Computed values

Formula & Space group & Case & Functional & Result \\
\hline
TiS & P63/mmc & - & PBEsol & density of states within about 0.4 eV of the Fermi level 0.559 states/eV per atom \\
In₃Al₂P₃Sb₂(010) & No. 8 & 8.4-Å-thick slab & r2SCAN & surface energy 0.60 J/m2 \\
V₁₅PbAl₈C₈ & No. 156 & - & PBEsol & density of states within about 0.4 eV of the Fermi level 0.556 states/eV per atom \\
Ta₃MnGa₂C₂ & No. 156 & Zr atom occupying a Ta lattice site (site 2 of 3), site fraction 1/12 & PBEsol & density of states within about 0.4 eV of the Fermi level 0.468 states/eV per atom; spin polarisation near the Fermi level -4.43 %; net spin moment of the cell 4.537 μB; largest spin moment on one atom 1.174 μB \\